Computed values

crystal, symmetry, method, V/N [Å^3/atom]
monoclinic TaVCN, Cm, PET-MAD-S 1.6 (machine-learned potential), 10.1
monoclinic Ni₃Sn₃Bi, Cm, SevenNet-0 (machine-learned potential), 19.0